DFT results

* RbTl3Cr2V2Cl12 (#6), element: Cr: r2SCAN+U+V (U and V by linear response) largest moment of an atom by r2SCAN+U+V 3.49 μB
* Ag3NiF6 (#14), element: Ag: r2SCAN+U+V (U and V by linear response) largest moment of an atom by r2SCAN+U+V 1.76 μB